{"compound": "Sr4ZnIn", "system": "thin film exposing the (110) face, thickness ≈ 8 Å, Ga substituted for the outermost In", "method": "DFT-HSE06", "E_vac − EF [eV]": 2.80}
{"compound": "Sc3AsTe2", "space_group": "C2/c, No. 15", "system": "(010) face, 12.0 Å slab", "method": "DFT-r2SCAN", "specific surface energy [J/m2]": 1.17}
{"compound": "LaPt2AlSi", "space_group": "P4/nmm, No. 129", "system": "neutral Pt monovacancy (V_Pt) (4-fold site), pure-element reservoirs, 40-atom supercell", "method": "DFT-HSE06", "remark": "doubtful: it includes the strain energy of another functional's geometry", "defect formation energy [eV]": 2.06}
{"compound": "MgB", "space_group": "R-3m, No. 166", "system": "neutral B monovacancy (V_B), supercell size: 52 atoms, chemical potential limit: B-rich", "method": "DFT-PBEsol", "defect formation energy [eV]": 2.19}
{"compound": "Mg2Sc3Hf", "space_group": "P4/mmm, No. 123", "system": "Cu atom occupying a Mg lattice site (Cu_Mg), sublattice concentration 1/8", "method": "r2SCAN+SOC", "ΔE_sub [eV]": 0.24}
{"compound": "TiPd2", "space_group": "I4/mmm, No. 139", "system": "Sn atom occupying a Pd lattice site (Sn_Pd), sublattice concentration 1/18", "method": "DFT-HSE06", "remark": "doubtful: it includes the strain energy of another functional's geometry", "ΔE_sub [eV]": -0.40}
{"compound": "CuSnSb2", "space_group": "I-42d, No. 122", "method": "DFT-HSE06", "remark": "doubtful: it includes the strain energy of another functional's geometry", "enthalpy of formation [eV per atom]": 0.07}
{"compound": "MgZn2N2", "space_group": "P-3m1", "system": "(10-11) surface, 5.1 Å film", "method": "r2SCAN+D3(BJ)", "specific surface energy [J/m2]": 1.35}
{"compound": "InGaB2P4", "space_group": "P1", "method": "DFT-PBEsol", "V/N [A^3/atom]": 16.3}
{"compound": "CaYZn4", "space_group": "Immm, No. 71", "system": "neutral Ca monovacancy (V_Ca), pure-element reservoirs, 24-atom supercell", "method": "MACE-MPA-0 (machine-learned potential)", "defect formation energy [eV]": 2.15}
{"compound": "SrCuMnTe3", "space_group": "P2_1/m, No. 11", "method": "r2SCAN+rVV10", "near-Fermi-level density of states (DOS, window half-width ≈ 0.4 eV) [states/eV per atom]": 0.477, "spin polarization near EF [%]": 66.93, "largest local spin magnetic moment μ_spin [μ_B]": 4.327}
{"compound": "Ti4Ru5Ge", "space_group": "P4/mmm, No. 123", "system": "(101) face, 9.0 Å slab", "method": "DFT-r2SCAN", "E_vac − EF [eV]": 3.62}
{"compound": "BaGaBO3F2", "space_group": "P6_3/m, No. 176", "method": "DFT-HSE06", "calculated largest spacing between adjacent energy levels near the Fermi level [eV]": 7.214, "calculated energy gap between occupied and unoccupied states [eV]": 7.214}
{"compound": "Cs3FeBr5", "space_group": "I4/mcm, No. 140", "system": "Se atom occupying a Br lattice site (Se_Br) (next to 1 Fe), sublattice concentration 1/20", "method": "DFT-HSE06", "calculated largest spacing between adjacent energy levels near the Fermi level [eV]": 2.644, "calculated energy gap between occupied and unoccupied states [eV]": 2.644, "net magnetic moment of the simulation cell (spin only) [μ_B]": 17, "largest local spin magnetic moment μ_spin [μ_B]": 3.841}
{"compound": "alpha-iron disilicide", "system": "(101) face, 9.5 Å slab", "method": "DFT-HSE06", "near-Fermi-level density of states (DOS, window half-width ≈ 0.2 eV) [states/eV per atom]": 0.185}
{"compound": "TiTaAl4", "space_group": "I-4m2, No. 119", "system": "neutral Al monovacancy (V_Al) (next to 8 Al and 4 Ta), 24-atom simulation cell", "method": "DFT-r2SCAN", "mean outward displacement of first-shell atoms from the defect site [Å]": -0.013, "maximum host-atom displacement Δr_max [Å]": 0.073}
{"compound": "Fe8Ni", "space_group": "I4/mmm, No. 139", "method": "PBEsol+DMFT", "maximum PM-phase persistent d-shell moment [μ_B]": 2.012, "maximum instantaneous local moment of a d shell [μ_B]": 2.472}
{"compound": "Nb2W2S7Te", "space_group": "Cm, No. 8", "method": "r2SCAN+D3(BJ)", "remark": "doubtful: the cell's symmetry or starting geometry may have kept it from a lower structure", "near-Fermi-level density of states (DOS, window half-width ≈ 0.4 eV) [states/eV per atom]": 0.469}
{"compound": "delafossite silver indium oxide", "method": "GAM", "VRH shear modulus G [GPa]": 31.22, "E_Hill [GPa]": 84.58, "Poisson's ratio (Hill)": 0.355}
{"compound": "MgCdSSe", "space_group": "Pmn2_1, No. 31", "system": "(110) face, 10.8 Å slab", "method": "DFT-r2SCAN", "EA [eV]": 3.78}
{"compound": "Mg3RhPd2Ga3", "space_group": "P-62m, No. 189", "system": "Ca atom occupying a Mg lattice site (Ca_Mg), sublattice concentration 1/9", "method": "DFT-r2SCAN", "near-Fermi-level density of states (DOS, window half-width ≈ 0.4 eV) [states/eV per atom]": 0.342}
{"compound": "AgTl2CrCl6", "space_group": "C2/m", "system": "(010) surface, 10.3 Å film", "method": "PBEsol+DMFT", "maximum PM-phase persistent d-shell moment [μ_B]": 3.055, "maximum instantaneous local moment of a d shell [μ_B]": 3.221}
{"compound": "NaTbS2", "space_group": "R-3m", "system": "(11-20) surface, 4.0 Å film", "method": "HISS", "largest local spin magnetic moment μ_spin [μ_B]": 5.974}
{"compound": "alpha-lead chloride", "system": "(001) face, 5.0 Å slab", "method": "DFT (LDA)", "EA [eV]": 4.91}